DFT results

When the (0001) facet of alpha-Zr (P6_3/mmc) (12.9 Å film) is calculated with revPBE, the E_surf is 1.49 J/m². In experiments on Zr (α (hcp), P63/mmc), the mean surface energy is 1.9 J/m². We ran DFT (PBE) on the (110) surface of zinc-blende InP (F-43m) (10.5 Å film) and found that its E_surf is 0.60 J/m². When it is measured, the surface energy is 0.86 J/m² ((110) face, fracture surface energy). We ran PW91 on the (11-20) facet of ordered AlP0.5As0.5 (R3m) (13.8 Å film) (remark: doubtful: it includes the strain energy of another functional's geometry) and found that its E_surf is 0.80 J/m². When the (001) facet of B20 NiSi (6.8 Å film) is calculated with DFT (PBE), the E_surf is 0.87 J/m². We ran SevenNet-l3i5 (machine-learned potential) on the (11-20) facet of ordered Ga0.5Al0.5N (P3m1) (4.8 Å film) and found that its E_surf is 1.97 J/m². We ran MACE-MPA-0 (machine-learned potential) on the (100) facet of ordered Mg0.75Zn0.25O (I4/mmm) (8.5 Å film) and found that its E_surf is 0.73 J/m². We ran r2SCAN meta-GGA on the (001) facet of scheelite-type NaO4I (8.8 Å film) and found that its E_surf is 0.25 J/m². When the (11-20) facet of Hf2Zr2C3N (R-3m) (4.9 Å film) is calculated with DFT (PBEsol), the E_surf is 3.68 J/m².